Calculated properties

Calculations on D023 hafnium trialuminide with GGA-PBE yield a DOS near EF (about ±0.4 eV) of 0.276 states/eV per atom.
Calculations on an ultrathin sheet of BiSbTe₃ (#160) (2 layers) with PBE+D3(BJ) yield a cleaving energy of 0.5 J m-2.